Compound & Space group & Method & Formation energy per atom [eV per atom] \\
\hline
ZrAuGa & F-43m & PET-OMAD-S (machine-learned potential) & -0.59 \\